Computed values

NiTeO<sub>2</sub> (space group R-3m), neutral missing oxygen atom, periodic cell with 32 atoms by r2SCAN → average outward displacement of the defect's nearest neighbors -0.302 angstrom, maximum displacement of a host atom from its unrelaxed position 1.422 angstrom
Ba<sub>2</sub>AuGa<sub>3</sub>Ge<sub>4</sub> (space group P-4m2), neutral missing gallium atom (5-fold site), periodic cell with 30 atoms by r2SCAN → average outward displacement of the defect's nearest neighbors -0.016 angstrom, maximum displacement of a host atom from its unrelaxed position 0.093 angstrom